Simulation summary

indium selenide (InSe) (space group C2/m) by PET-MAD-S 1.6+D3(BJ) (machine-learned potential) -> volume 29.4 Å³/atom
Rb2AgBiCl6 (space group I4/m), (100) surface, 11.0 Å film by PET-OMAD-S (machine-learned potential) -> surface energy 0.19 J/m2